ruthenium phosphide (RuP3) [No. 2], temperature: 900, doping: 20 | a constant relaxation time in r2SCAN with spin-orbit coupling | Seebeck coefficient with 10²⁰ electrons per cm³ at 900 K from the bands alone -303 μV/K | Seebeck coefficient with 10²⁰ holes per cm³ at 900 K from the bands alone 373 μV/K